## N vacancy plus F close to the interface between Si3N4 and a polar face of GaN, d = 6.0 Å into GaN, interface 2: N-polar GaN(000-1)/Si3N4
HISS results
remark: one site in one model; the same calculation in HSE06 missed its lab check
ε(+2/0) − E_VBM, GaN: 3.06 eV

## a Ga dangling bond (backed by three N) with added Br near the interface of SiO2 on the polar faces of GaN, 0.7 Å into the GaN from interface 1, the Ga face, (0001), of GaN against SiO2
TASK results
remark: one site in one model; one charge is only metastable; a lower structure may be missing; the passivant also bonds to other atoms; the passivant doesn't stay bonded at the defect; the defect moves or rebonds away from this site; the same calculation in HSE06 missed its lab check
ε(+2/0) − E_VBM, GaN: -0.19 eV

## interstitial oxygen close to the interface between Al2SiO5 and GaN(0001), 3.1 Å into the amorphous Al2SiO5 from interface 2, the N face, (000-1), of GaN against Al2SiO5, bonded to 1 Al + 1 O at charge +1, bonded to 1 Al + 1 Si at charge -2
TASK results
remark: one site in one model; a metastable level in HSE06; includes a wider rearrangement of the stack; the defect moves or rebonds away from this site; the same calculation in HSE06 missed its lab check
ε(-1/-2) − E_VBM, GaN: 0.81 eV

## V_O–F complex near the Al2O3/GaN(0001) interface, interface 1, GaN (0001) (Ga face)/amorphous Al2O3, d = 1.1 Å into the Al2O3
TASK results
remark: one site in one model; a metastable level in HSE06; its depth differs with its charge; the same calculation in HSE06 missed its lab check
ε(0/-1) − E_VBM, GaN: 2.53 eV

## N vacancy near the pseudomorphic Al0.5Ga0.5N/GaN(0001) interface, 6.1 Å into GaN from interface 2, N-polarity (000-1) face of GaN touching Al0.5Ga0.5N, 4 bonds to Ga
HISS results
remark: one site in one model; a metastable level in HSE06; the same calculation in HSE06 missed its lab check
ε(+3/+2) − E_VBM, GaN: 0.93 eV
ε(+2/+1) − E_VBM, GaN: 0.86 eV

## an Al vacancy near the interface of pseudomorphic Al0.25Ga0.75N on GaN(0001), 3.5 Å into the Al0.25Ga0.75N from interface 2, the N face, (000-1), of GaN against Al0.25Ga0.75N, at a site bonded to 4 N
hybrid DFT (HSE06) results
remark: one site in one model; a metastable level; the defect moves or rebonds away from this site; a broken-symmetry spin state; this method missed its lab check
ε(+2/+1) − E_VBM, GaN: 0.96 eV
E_CBM(GaN) − ε(+2/+1): 2.25 eV
ε(+2/+1) − E_VBM, Al0.25Ga0.75N: 1.21 eV
E_CBM(Al0.25Ga0.75N) − ε(+2/+1): 2.51 eV

## interstitial hydrogen close to the interface between HfO2 and GaN(0001), 4.6 Å from interface 2 into the amorphous HfO2 layer, N-polar GaN(000-1) in contact with a-HfO2, +1 charge state bonded to 1 O, -1 charge state bonded to 3 Hf
hybrid DFT (HSE06) results
remark: one site in one model; one charge is only metastable; the H stays a proton, with its electrons on the stack's own atoms; this method missed its lab check
ε(+1/0) − E_VBM, GaN: 3.99 eV
E_CBM(GaN) − ε(+1/0): -0.78 eV
(+1/0) charge transition level above the VBM of amorphous HfO2: 4.90 eV
trap depth below the conduction band of amorphous HfO2, +1/0 transition: 0.65 eV